{"formula": "the reaction NH3* + F* → NH2* + HF* on Ru(0001)", "xc": "harmonic transition-state theory on optB88-vdW//rev-vdW-DF2", "remark": "the same calculation in rev-vdW-DF2 missed its lab check on barriers", "log10 of the reverse rate constant in s⁻¹ at 300 °C, per site at unit coverages": 10.3}
{"formula": "the reaction CO2* → CO* + O* on Al-terminated Al3Ta(110)", "xc": "harmonic transition-state theory on optB88-vdW//rev-vdW-DF2", "remark": "the same calculation in rev-vdW-DF2 missed its lab check on barriers; the saddle has no imaginary mode on a rigid slab; a lower minimum than the products' lies just after the saddle", "log10 of the reverse rate constant in s⁻¹ at 300 °C, per site at unit coverages": 3.3}
{"formula": "surface reaction SiCl3N(C(CH3)(NCH(CH3)2))(CH(CH3)2)(ads) → iPr-amd(ads) + SiCl3(ads) on the Ni/Si termination of NiSi(111)", "case": "iPr-amd: N,N'-diisopropylacetamidinate", "xc": "harmonic transition-state theory on optB88-vdW//rev-vdW-DF2", "remark": "the same calculation in rev-vdW-DF2 missed its lab check on barriers; only an estimate, as no saddle converged", "log10 of the reverse rate constant in s⁻¹ at 300 °C, per site at unit coverages": -11.9, "log10 of the fraction of gas-phase collisions with the surface that lead to reaction at 300 °C": -6.4}
{"formula": "breakup of surface-bound SiIOC(CH3)(CHC(CH3)(O)) into surface-bound acac and SiI fragments on the IrSi(011) slab terminated by silicon (bulk cell edges b < a < c)", "case": "acac: acetylacetonate", "xc": "harmonic transition-state theory on r2SCAN+rVV10//rev-vdW-DF2", "remark": "the same calculation in rev-vdW-DF2 missed its lab check on barriers; an adsorbate has partly split; a much lower path may exist", "log10 of the reverse rate constant in s⁻¹ at 300 °C, per site at unit coverages": 8.6}
{"formula": "reaction Al(CH3)3* + CuCl* → Al(CH3)3Cl* + Cu* on Cu(111)", "xc": "harmonic transition-state theory on r2SCAN+rVV10//rev-vdW-DF2", "remark": "the same calculation in rev-vdW-DF2 missed its lab check on barriers; the path may rise further; a lower minimum than the products' lies just after the saddle; only an estimate, as no saddle converged", "log10 of the reverse rate constant in s⁻¹ at 300 °C, per site at unit coverages": 13.1}
{"formula": "surface reaction Mo(NH3)(PF3)(ads) → Mo(PF3)(ads) + NH3(ads) on Mo/N-terminated β-Mo2N(001)", "xc": "harmonic transition-state theory on optB88-vdW//rev-vdW-DF2", "remark": "the same calculation in rev-vdW-DF2 missed its lab check on barriers; the program warned about an electronic state", "log10 of the reverse rate constant in s⁻¹ at 300 °C, per site at unit coverages": 8.6}
{"formula": "decomposition of SiBr3Cl* into SiBr2Cl* and Br* over Si/Ti-terminated TiSi2(131) in the C54 phase (lattice constants ordered a < b < c)", "xc": "harmonic transition-state theory on optB88-vdW//rev-vdW-DF2", "remark": "the same calculation in rev-vdW-DF2 missed its lab check on barriers; it probably has a faster way to split; no saddle, as the path falls straight to the products; a reactant or product has no intact minimum", "log10 of the reverse rate constant in s⁻¹ at 300 °C, per site at unit coverages": -9.7}
{"formula": "breaking of the I–Si bond of surface-bound SiI, giving I* and Si*, on Mo(110) predosed to 16.9 Si per nm²", "case": "1.12 nm² cell", "xc": "harmonic transition-state theory on rev-vdW-DF2", "remark": "this method missed its lab check on clean surfaces' barriers; the barrier may be too high, as the path starts above the reactants' lowest state; the saddle has no imaginary mode on a rigid slab", "log10 of the reverse rate constant in s⁻¹ at 300 °C, per site at unit coverages": 10.4}
{"formula": "splitting of adsorbed MoCl3 into adsorbed MoCl2 and one chlorine adatom on the silicon-terminated (10-11) plane of hexagonal MoSi2", "xc": "harmonic transition-state theory on r2SCAN+rVV10//rev-vdW-DF2", "remark": "the same calculation in rev-vdW-DF2 missed its lab check on barriers; a bond is so stretched that an adsorbate may be little more than its pieces; no saddle, as the path falls straight to the products", "log10 of the reverse rate constant in s⁻¹ at 300 °C, per site at unit coverages": 2.4}
{"formula": "decomposition of adsorbed CoH(PF3)2 to adsorbed CoH(PF3) and adsorbed PF3 on the Co(0001) surface", "xc": "harmonic transition-state theory on r2SCAN+rVV10//rev-vdW-DF2", "remark": "the same calculation in rev-vdW-DF2 missed its lab check on barriers; a ligand is bound by another atom than usual; an earlier saddle may be higher; the saddle is mainly another motion than the bond's breaking", "log10 of the reverse rate constant in s⁻¹ at 300 °C, per site at unit coverages": 6.1}
{"formula": "the reaction CH3NH2* → CH3* + NH2* on Si-terminated NbSi2(10-12)", "xc": "harmonic transition-state theory on rev-vdW-DF2", "remark": "this method missed its lab check on barriers", "log10 of the reverse rate constant in s⁻¹ at 300 °C, per site at unit coverages": -11.4, "log10 of the fraction of gas-phase collisions with the surface that lead to reaction at 300 °C": -7.5}
{"formula": "CoI2* dissociation to CoI* + I* on the CoAl(110) surface exposing both Al and Co", "xc": "harmonic transition-state theory on rev-vdW-DF2", "remark": "this method missed its lab check on barriers; the program warned about an electronic state", "log10 of the reverse rate constant in s⁻¹ at 300 °C, per site at unit coverages": 7.4}
{"formula": "reaction RuO2* → RuO* + O* on Ru/Si-terminated CsCl-type RuSi(110)", "xc": "harmonic transition-state theory on RPBE//rev-vdW-DF2", "remark": "the barrier may be too low, as DFT didn't follow the whole path; the barrier may be far too high, as the path may not begin at the reactant's lowest pose", "log10 of the reverse rate constant in s⁻¹ at 300 °C, per site at unit coverages": 4.1, "log10 of the fraction of gas-phase collisions with the surface that lead to reaction at 300 °C": 0.0}
{"formula": "the reaction RhCp(CO)2* → Rh(cyclo[CCHCHCHCH])(CO)2* + H* on Rh(211)", "xc": "harmonic transition-state theory on optB88-vdW//rev-vdW-DF2", "remark": "the same calculation in rev-vdW-DF2 missed its lab check on barriers; the barrier may be too low, as DFT didn't follow the whole path; it probably has a faster way to split", "log10 of the reverse rate constant in s⁻¹ at 300 °C, per site at unit coverages": 8.8, "log10 of the fraction of gas-phase collisions with the surface that lead to reaction at 300 °C": 0.0}
{"formula": "surface reaction SiClI2* → SiClI* + I* on the Ni-terminated δ-Ni2Si(100) surface (axes b < a < c)", "xc": "harmonic transition-state theory on optB88-vdW//rev-vdW-DF2", "remark": "the same calculation in rev-vdW-DF2 missed its lab check on barriers; an adsorbate has partly split; the path may not begin at the reactant's pose; no saddle was found on the path", "log10 of the reverse rate constant in s⁻¹ at 300 °C, per site at unit coverages": 7.4}
{"formula": "elementary step SiCl3I* + * → SiCl2I* + Cl* on tetragonal WSi2(112) with Si termination", "xc": "harmonic transition-state theory on RPBE//rev-vdW-DF2", "log10 of the reverse rate constant in s⁻¹ at 300 °C, per site at unit coverages": -5.3, "log10 of the fraction of gas-phase collisions with the surface that lead to reaction at 300 °C": -11.5}
{"formula": "Ti(NH2)I4* → TiI4* + NH2* on N/Ti-terminated TiN(100)", "xc": "harmonic transition-state theory on RPBE//rev-vdW-DF2", "remark": "an adsorbed state has a lower form, perhaps behind a barrier; a lower minimum than the products' lies just after the saddle", "log10 of the reverse rate constant in s⁻¹ at 300 °C, per site at unit coverages": 9.9}
{"formula": "Co(CO)4* → Co(CO)3* + CO* on Co/Si-terminated CoSi(100)", "xc": "harmonic transition-state theory on rev-vdW-DF2", "remark": "this method missed its lab check on barriers; it probably has a faster way to split; no saddle was found on the path; a reactant or product has no intact minimum", "log10 of the reverse rate constant in s⁻¹ at 300 °C, per site at unit coverages": -1.2}
{"formula": "I atom transfer from adsorbed SiBrI3 to the Si-terminated TaSi2(10-12) surface, leaving SiBrI2*", "xc": "harmonic transition-state theory on RPBE//rev-vdW-DF2", "remark": "the surface itself rearranges", "log10 of the reverse rate constant in s⁻¹ at 300 °C, per site at unit coverages": 1.0}
{"formula": "reaction W((CH3)3CN)* → W(CH3C(CH2)(CH3)N)* + H* on W(110)", "xc": "harmonic transition-state theory on rev-vdW-DF2", "remark": "this method missed its lab check on barriers; the barrier may be far too high, as the path may not begin at the reactant's lowest pose", "log10 of the reverse rate constant in s⁻¹ at 300 °C, per site at unit coverages": 0.0}
{"formula": "the reaction SiH2OC(CF3)(CHC(CF3)(O))* → hfac* + SiH2* on Ir(111)", "case": "hfac: hexafluoroacetylacetonate", "xc": "harmonic transition-state theory on RPBE//rev-vdW-DF2", "remark": "further bonds break past the saddle", "log10 of the reverse rate constant in s⁻¹ at 300 °C, per site at unit coverages": 9.8}
{"formula": "TiCl4* + AlH3* -> AlH3Cl* + TiCl3* on γ-TiAl(110) with Al termination", "xc": "harmonic transition-state theory on optB88-vdW//rev-vdW-DF2", "remark": "the same calculation in rev-vdW-DF2 missed its lab check on barriers; a bond is so stretched that an adsorbate may be little more than its pieces", "log10 of the reverse rate constant in s⁻¹ at 300 °C, per site at unit coverages": 7.1}
{"formula": "the reaction Al(CH3)3Cl* + Rh(CO)2* → Al(CH3)2Cl* + Rh(CH3)(CO)2* on Al/Rh-terminated RhAl(110)", "xc": "harmonic transition-state theory on rev-vdW-DF2", "remark": "this method missed its lab check on barriers", "log10 of the reverse rate constant in s⁻¹ at 300 °C, per site at unit coverages": 4.7}
{"formula": "the reaction SiI3* → SiI2* + I* on Si-terminated TiSi(210) (axes b < c < a)", "xc": "harmonic transition-state theory on optB88-vdW//rev-vdW-DF2", "remark": "the same calculation in rev-vdW-DF2 missed its lab check on barriers; a bond is so stretched that an adsorbate may be little more than its pieces; further bonds break past the saddle", "log10 of the reverse rate constant in s⁻¹ at 300 °C, per site at unit coverages": 9.7}